With r2SCAN+rVV10, we obtain for Fr2CuVS4 in Fddd an electrons per atom (filled shells, Cu 3d) of 9.6, a band centre from the valence band top (filled shells, Cu 3d) of -2.29 eV, an electrons per atom (filled shells, V 3d) of 3.8, a band centre from the valence band top (filled shells, V 3d) of -2.81 eV, an electrons per atom (filled shells, S 3p) of 4.8 and a band centre from the valence band top (filled shells, S 3p) of -2.62 eV.
With r²SCAN, we obtain for EuSb2O4Cl in No. 123 an electrons per atom (filled shells, Eu 5d) of 1.1, a band centre from the valence band top (filled shells, Eu 5d) of -3.98 eV, an electrons per atom (filled shells, Eu 4f) of 6.2, a band centre from the valence band top (filled shells, Eu 4f) of -1.45 eV, an electrons per atom (filled shells, Sb 5s) of 1.6 and a band centre from the valence band top (filled shells, Sb 5s) of -6.52 eV.
With r2SCAN+rVV10, we obtain for C16H19NO3S in No. 4 an electrons per atom (filled shells, C 2p) of 2.9, a band centre from the valence band top (filled shells, C 2p) of -4.84 eV, an electrons per atom (filled shells, H 1s) of 0.7, a band centre from the valence band top (filled shells, H 1s) of -5.27 eV, an electrons per atom (filled shells, O 2p) of 4.7 and a band centre from the valence band top (filled shells, O 2p) of -3.49 eV.
Calculations on SnLi2GeBr6 in No. 146 with r2SCAN+rVV10 yield an electrons per atom (filled shells, Br 4p) of 5.4 and a band centre from the valence band top (filled shells, Br 4p) of -2.17 eV.
With r²SCAN, we obtain for Co7Fe2Sc3 in No. 166 an electrons per atom (filled shells, Sc 3d) of 1.9, a band centre from the Fermi level (filled shells, Sc 3d) of -2.28 eV, an electrons per atom (filled shells, Fe 3d) of 6.7, a band centre from the Fermi level (filled shells, Fe 3d) of -3.04 eV, an electrons per atom (filled shells, Co 3d) of 7.8 and a band centre from the Fermi level (filled shells, Co 3d) of -2.66 eV.
With r2SCAN+rVV10, we obtain for C9H7CrO3 in No. 2 an electrons per atom (filled shells, Cr 3d) of 5.1, a band centre from the valence band top (filled shells, Cr 3d) of -1.54 eV, an electrons per atom (filled shells, H 1s) of 0.6, a band centre from the valence band top (filled shells, H 1s) of -5.74 eV, an electrons per atom (filled shells, C 2p) of 2.6 and a band centre from the valence band top (filled shells, C 2p) of -5.10 eV.
Calculations on In3AgRh2La3 in No. 189 with r²SCAN yield an electrons per atom (filled shells, Ag 4d) of 9.7, a band centre from the Fermi level (filled shells, Ag 4d) of -5.42 eV, an electrons per atom (filled shells, In 5s) of 1.2, a band centre from the Fermi level (filled shells, In 5s) of -5.61 eV, an electrons per atom (filled shells, In 5p) of 2.0 and a band centre from the Fermi level (filled shells, In 5p) of -2.17 eV.
With r²SCAN, we obtain for Zn3RuSc10 in No. 194 an electrons per atom (filled shells, Sc 3d) of 1.9, a band centre from the Fermi level (filled shells, Sc 3d) of -1.20 eV, an electrons per atom (filled shells, Ru 4d) of 7.6, a band centre from the Fermi level (filled shells, Ru 4d) of -2.62 eV, an electrons per atom (filled shells, Zn 3d) of 9.9 and a band centre from the Fermi level (filled shells, Zn 3d) of -7.08 eV.
With r²SCAN, we obtain for ZnAg3La in No. 107 an electrons per atom (filled shells, Zn 3d) of 10 and a band centre from the Fermi level (filled shells, Zn 3d) of -7.55 eV.
With r²SCAN, we obtain for InAgPtZr in No. 216 an electrons per atom (filled shells, Zr 4d) of 3.1, a band centre from the Fermi level (filled shells, Zr 4d) of -2.54 eV, an electrons per atom (filled shells, Pt 5d) of 9.0, a band centre from the Fermi level (filled shells, Pt 5d) of -3.52 eV, an electrons per atom (filled shells, Ag 4d) of 9.7 and a band centre from the Fermi level (filled shells, Ag 4d) of -5.54 eV.
Calculations on LiCsSi2O5 in No. 4 with r²SCAN yield an electrons per atom (filled shells, Cs 5p) of 5.9, a band centre from the valence band top (filled shells, Cs 5p) of -6.04 eV, an electrons per atom (filled shells, Si 3p) of 0.9, a band centre from the valence band top (filled shells, Si 3p) of -4.64 eV, an electrons per atom (filled shells, O 2p) of 5.2 and a band centre from the valence band top (filled shells, O 2p) of -2.59 eV.
Calculations on LaMn3Rh4O12 in Im-3 with r2SCAN+U yield an electrons per atom (filled shells, Rh 4d) of 7.2, a band centre from the valence band top (filled shells, Rh 4d) of -2.82 eV, an electrons per atom (filled shells, O 2p) of 4.9 and a band centre from the valence band top (filled shells, O 2p) of -4.51 eV.
Calculations on Li2ZrSe2S in Immm with r²SCAN yield an electrons per atom (filled shells, Zr 4d) of 2.6, an electrons per atom (filled shells, Se 4p) of 4.8, a band centre from the valence band top (filled shells, Se 4p) of -2.17 eV, an electrons per atom (filled shells, S 3p) of 5.0 and a band centre from the valence band top (filled shells, S 3p) of -2.63 eV.
Calculations on PdAgTe4 in No. 10 with r2SCAN+rVV10 yield an electrons per atom (filled shells, Ag 4d) of 9.8, a band centre from the Fermi level (filled shells, Ag 4d) of -4.84 eV, an electrons per atom (filled shells, Pd 4d) of 9.2, a band centre from the Fermi level (filled shells, Pd 4d) of -3.52 eV, an electrons per atom (filled shells, Te 5s) of 1.9 and a band centre from the Fermi level (filled shells, Te 5s) of -11.54 eV.
Calculations on Al2AgLa6 in No. 71 with r²SCAN yield an electrons per atom (filled shells, La 5d) of 2.2, a band centre from the Fermi level (filled shells, La 5d) of -1.10 eV, an electrons per atom (filled shells, La 4f) of 0.1, a band centre from the Fermi level (filled shells, La 4f) of -0.76 eV, an electrons per atom (filled shells, Ag 4d) of 9.7 and a band centre from the Fermi level (filled shells, Ag 4d) of -4.87 eV.
With r²SCAN, we obtain for CaScO5As in No. 15 an electrons per atom (filled shells, Sc 3d) of 1.2, a band centre from the valence band top (filled shells, Sc 3d) of -2.50 eV, an electrons per atom (filled shells, As 4s) of 0.5, a band centre from the valence band top (filled shells, As 4s) of -8.94 eV, an electrons per atom (filled shells, As 4p) of 1.2 and a band centre from the valence band top (filled shells, As 4p) of -5.45 eV.